Computed values

## tetragonal CsSrCl3, (100) facet, 11.6 Å thick film
PET-OMAD-S (machine-learned potential) results
surface energy: 0.22 J/m²

## Hf2Zr2NbS10 (space group P-3m1)
r2SCAN+D3(BJ) results
density of states within about 0.4 eV of the Fermi level: 0.190 states/eV per atom

## ordered CdS0.625Te0.375 (space group Cm, no. 8), neutral vacant tellurium site (VTe) (site 3 of 3), 32-atom cell, μi = μi(pure element)
DFT-HSE06 results
formation energy: 2.32 eV

## Ge2Si (space group I41/amd), (101) surface, 11.6 Å film, hydrogen-capped
HSE06@PBE results
ionization potential: 4.74 eV

## Hf7TiC6N2 (space group Cm, no. 8), neutral carbon-on-nitrogen antisite (CN) (site 2 of 2), 32-site supercell
DFT-r2SCAN results
mean outward shift of the defect site's first shell of neighbours: -0.016 Å
largest shift of a host atom: 0.021 Å

## Zr3GeO8 (space group I-42m, no. 121), rhenium substitutional on zirconium (ReZr) (4-fold site), 16.7% Re-doped
DFT-HSE06 results
remark: doubtful: differences from other cells or methods may come from unequal k-meshes, smearings or other settings
largest spin moment on one atom: 1.720 μB

## Sc2CuGe2 (space group C2/m, no. 12)
DFT-PBEsol results
volume: 17.0 Å³ per atom

## CsSrF3 (space group Pm-3m, no. 221), scandium substitutional on strontium (ScSr), 1 out of 8
DFT-HSE06 results
theoretical widest gap near the Fermi level: 7.966 eV
net spin moment of the cell: 1 μB
largest spin moment on one atom: 0.475 μB

## Mn2FeAs (space group F-43m, no. 216), (110) facet, 6.0 Å thick film
DFT-PBEsol results
remark: doubtful
net magnetic moment: 0.96 μB per atom

## ordered Cd0.6Zn0.4Te (space group Cm, no. 8), (010) facet, 8.9 Å thick film
DFT-HSE06 results
surface energy: 0.23 J/m²

## Sr3AlO (space group Pm-3m)
DFT-PBEsol results
formation energy: -1.18 eV per atom

## WIrCo2 (space group Cmcm, no. 63), (110) facet, 9.1 Å thick film
DFT-PBEsol results
work function: 5.11 eV

## BaPd2Ga (space group R-3m, no. 166), (11-20) facet, 4.4 Å thick film
HSEsol+SOC results
theoretical band gap: 0.00 eV

## Cd4HgS5 (space group Imm2)
DFT-PBEsol results
lowest optical phonon at the zone centre (negative if imaginary): 27.91 cm⁻¹

## CaLa2CoBi (space group P4/mmm, no. 123), neutral vacant lanthanum site (VLa), 30-site supercell
HSE12 results
density of states within about 0.4 eV of the Fermi level: 0.419 states/eV per atom

## Ag3Cu2Al3 (space group P3m1, no. 156), (11-20) facet, 7.1 Å thick film
DFT-HSE06 results
density of states within about 0.2 eV of the Fermi level: 0.239 states/eV per atom